First-principles data

GaN, (V_{Ga}–B_{Ga}) defect complex, charge -1, C1 symmetry, local vibrational mode: the 3rd highest of 6 found about its light atoms, in a phonon gap
functional: PBEsol at r²SCAN's lattice
remark: its lab check passed, but had no case like this
vibrational frequency in the harmonic approximation: 469 cm-1